Computed values

| formula | symmetry | case | method | remark | result |
|---|---|---|---|---|---|
| LaNi3Si2 | Imma, #74 | - | r2SCAN | - | volume 14.6 Å³/atom |
| MgAl2Te4 | I-4, #82 | - | a model fitted to full electron-phonon transport (PBEsol, on bands fitted to HSE06's, with spin-orbit coupling) | - | best power factor with holes, as a mean over directions, by a model fitted to full matrix elements 8.4 μW/(cm K²) |
| NaDyO2 | C2/c, #15 | - | r2SCAN | - | bulk modulus 104 GPa |
| C5N4 | I-43m | - | HSE06 | - | volume 18.2 Å³/atom |
| (11-20) MnCoGa surface | P-3m1, #164 | - | r2SCAN | - | work function 4.64 eV |
| Cu2MgSiTeS3 | Cm, #8 | - | r2SCAN | - | density 4.07 g/cm³; energy above competing phases 71 meV/atom; cohesive energy 3.84 eV/atom |
| CaSiTeO6 | P312, #149 | temperature: 300 | r2SCAN | - | lattice thermal conductivity along c at 300 K by the Boltzmann equation in r2SCAN 6.18 W/(m K) |
| Ta5Re3 | Im-3m, #229 | - | r2SCAN | - | energy of formation -0.40 eV/atom |
| Li3Mn2(P2O7)2 | P1, #1 | - | r2SCAN | - | energy of formation -2.40 eV/atom |
| ZnSiBi2 | I-42d | - | r2SCAN+rVV10 | only rough, in a semimetal | ratio of the second-greatest to the greatest of the three principal plasma energies 0.88 |
| Na4Ca2MgGe2N6 | C2/m, #12 | - | r2SCAN | - | bulk modulus 86 GPa |
| Sr3Ga3Ge2TaO14 | P321, #150 | - | HSE06 | - | electronic permittivity 3.21; lowest optical vibration at Γ 51 cm⁻¹; highest vibration at Γ, with the longitudinal shift 844 cm⁻¹ |